Ti3Ni2IrAl3 (P-62m) | r2SCAN meta-GGA | DOS at the Fermi level 0.39 per eV per atom